First-principles data

KCaCO$_{3}$F(11$\bar{2}$0) (#187) (7.7 Å film) was studied in LDA, where its calculated electronic band gap equals 3.98 eV.
Iron at the nickel position in PtNiSi$_{2}$ (#31) (1 in 8) was studied in LDA, where its cell length a equals 3.465 Å, its b lattice parameter equals 5.278 Å, its c-axis length equals 5.745 Å, its ⟨d⟩ from the doped site to its 10 NNs equals 2.521 Å and its change in average atomic volume equals -0.293 %.
Within PW91, Li$_{4}$Ag$_{2}$InBi(11$\bar{2}$0) (#160) (11.6 Å film) is found to have a calculated electronic band gap of 0.00 eV.
Experiment gives In2O3 (R-3c) a formation enthalpy of -925.92 kJ/mol (α, 298 K). Within LAK, corundum-type In$_{2}$O$_{3}$ (remark: doubtful: it includes the strain energy of another functional's geometry) is found to have a formation energy of -2.00 eV per atom.